[r2SCAN+rVV10] BaAg2SnSe3Te in P1, indium on the tin site, substitution level 1/4: calculated largest energy gap near the Fermi level = 0.460 eV, calculated energy gap between occupied and unoccupied states = 0.000 eV
[MS-PBEl] (110) CaPdBi surface in F-43m, film thickness 9.5 Å: near-Fermi-level density of states (DOS, window half-width ≈ 0.2 eV) = 0.647 states/eV per atom
[r2SCAN+SOC] Pd4AuSn in C2/m, (100) surface, 16.7 Å film: vacuum work function = 4.48 eV
[HISS] CoCr2Se4 in C2/m: maximum local spin moment = 3.203 Bohr magnetons
[PBEsol] RhSbO4 in I41md, (110) surface, 11.6 Å film: surface energy σ = 1.40 J/m^2
[rev-vdW-DF2] Zr2Ta2WC5 in C2/m: near-Fermi-level density of states (DOS, window half-width ≈ 0.4 eV) = 0.283 states/eV per atom
[PET-OMAD-S (machine-learned potential)] MgZn3W4O16 in C2: bulk modulus K = 150 GPa
[SG4] rock-salt indium monophosphide in Fm-3m, germanium on the phosphorus site, substitution level 1/16: near-Fermi-level density of states (DOS, window half-width ≈ 0.4 eV) = 0.474 states/eV per atom
[r2SCAN] FeNi5Pt8In2 in Fmmm: near-Fermi-level density of states (DOS, window half-width ≈ 0.4 eV) = 0.673 states/eV per atom, spin polarization P close to the Fermi level = -51.75 %, maximum local spin moment = 3.479 Bohr magnetons, energy relative to the composition-weighted average of Fe3Pt4In and Ni3Pt4In in their Pmmm forms = -30.18 meV/atom
[r2SCAN] (010) Y2PtSi surface in Amm2, film thickness 5.9 Å: average nearest-neighbour interatomic distance = 2.703 Å, slab thickness between the outermost nuclei = 4.285 Å, shortest nearest-neighbor distance = 2.401 Å
[HSE06] (110) RhCo4 surface in I4/mmm, film thickness 7.2 Å (remark: doubtful: the cells may be in different spin or electronic states, so their differences needn't come from the stated change): vacuum work function = 4.21 eV
[PBEsol] Ag2Te2Se in P-1: calculated energy gap between occupied and unoccupied states = 0.000 eV
[PBEsol] CaHfNi2 in P4/mmm, (110) surface, 6.8 Å film: near-Fermi-level density of states (DOS, window half-width ≈ 0.2 eV) = 0.645 states/eV per atom
[r2SCAN] L21 Co2FeAl, germanium on the iron site, substitution level 1/8: a = 5.663 Å, ⟨d⟩ from the doped site to its 8 NNs = 2.457 Å, relative change in mean atomic volume = 0.199 %
[PBEsol] Sr2TaO4 in I4/mmm: formation energy from the elements = -2.90 eV atom⁻¹
[HISS] Li3MoO3F3 in R3, neutral missing oxygen atom, 40-atom host supercell: calculated largest energy gap near the Fermi level = 3.686 eV, calculated energy gap between occupied and unoccupied states = 2.372 eV
[r2SCAN] Zr5TiTa2N2 in I4/mmm: volume per atom = 17.5 Å³ per atom
[PET-OMAD-S (machine-learned potential)] HfZrPt2Pd4 in P4/mmm: energy relative to the composition-weighted average of HfPtPd2 and ZrPtPd2 in their P4/mmm forms = -0.436 meV/atom
[PET-OMat-S (machine-learned potential)] Ba3Mg4Zn2Sb6 in P31m: transverse elastic wave velocity in the polycrystal = 2.115 km s⁻¹, elastic Debye temperature θD = 220.1 K
[PBEsol] Ba6Mg7 in R-3m, Pb substituting for Mg (3-fold site), 1 in 14: energy of substitution = -1.01 eV
[v2-sregTM] MgScCuZn in F-43m: near-Fermi-level density of states (DOS, window half-width ≈ 0.2 eV) = 0.526 states/eV per atom, average Fermi velocity = 5.311 10⁵ m/s
[r2SCAN+D3(BJ)] In2BP3 in I-4m2, (100) surface, 7.5 Å film: ionization potential = 4.67 eV
[r2SCAN] Mg2CoWO6 in R3: maximum local spin moment = 2.579 Bohr magnetons
[r2SCAN] Ba6Mg2In in Fmmm, (100) surface, 12.1 Å film: vacuum work function = 2.49 eV
[LAK] MnBi2FeO6 in R-3: magnetic moment = 0.73 μ_B/atom
[r2SCAN+SOC] (001) Ba3Pd2Zn4 surface in C2/m, film thickness 8.8 Å: surface energy σ = 0.50 J/m^2
[MS1] SrRuGa in P4/nmm (remark: doubtful: it includes the strain energy of another functional's geometry): formation energy from the elements = -0.26 eV atom⁻¹
[PBEsol] (010) Sr2PdGe2 surface in C2/m, film thickness 8.8 Å: surface energy σ = 0.88 J/m^2
[r2SCAN+D3(BJ)-ATM] CaB2SnO6 in R-3: calculated electronic band gap = 4.73 eV
[HISS] Ag5Cu3 in Cm, neutral Cu vacancy (next to 8 Ag and 4 Cu), 32-atom cell: near-Fermi-level density of states (DOS, window half-width ≈ 0.4 eV) = 0.223 states/eV per atom
[PET-OMAD-S (machine-learned potential)] La2ScAg in P4mm: bulk modulus K = 39 GPa
[PBEsol] (110) NaCl-type scandium monoselenide surface, film thickness 3.8 Å: calculated electronic band gap = 0.00 eV